First-principles data

HSE predicts that interstitial O near the interface of amorphous HfO2 on amorphous Al2O3 (0.9 Å into the amorphous Al2O3 from interface 2, bonded to 2 O at charge +2, bonded to 2 Al + 2 Hf at charge -2) (remark: one site in one model; a metastable level; includes a wider rearrangement of the stack; the defect moves or rebonds away from this site; not converged with the cell's size; this method missed its lab check; includes rebonding) has a vertical level above valence band of amorphous HfO2 (charge -1 to -2) of 3.23 eV, a relaxation energy after the vertical transition (charge -1 to -2) of 1.84 eV and a mass-weighted displacement ΔQ between the charge states (-1/-2) of 4.5 amu^½ Å.